DFT results

Compound, Case, Theory, Remark, Shortest O-Si bond distance [angstrom], max. O-Si bond distance [angstrom], O–Hf(ads) bond length [angstrom]
amorphous SiO2 with 4.1 Si-CH3 groups/nm², "surface O atom (bonded to 2 Si, and to Hf of the adsorbate; 2.4 Å below the adsorbate-free surface's top heavy atom) beside intact adsorbed Hf(OMe)4, at a coverage of 0.69/nm²", r2SCAN+rVV10, "one small patch, and a learned potential made the glass", 1.65, 1.82, 2.20